{"formula": "intermetallic CuCo3", "sg": "R-3m", "xc": "AM05", "remark": "doubtful: it includes the strain energy of another functional's geometry", "ΔE_f [eV per atom]": 0.09}